First-principles data

When ordered Sc0.5Al0.5N (space group R-3m, no. 166) is calculated with DFT-r2SCAN, the volume is 9.8 Å³/atom.